* bare wurtzite ZnO(10-10), surface Zn atom (bonded to 3 O, and to N of the adsorbate; 0.1 Å above the adsorbate-free surface's top heavy atom; one of 2 alike) beside the adsorbed product of the step N2H4 → NHNH2* + H* (N2H4 dissociates at a bond to H), coverage 0.75 per nm²: r²SCAN+rVV10 (remark: the product may have lower forms) shortest bond length Zn-O 1.90 Å, longest bond length Zn-O 2.01 Å, bond length Zn-N (to the adsorbate) 2.05 Å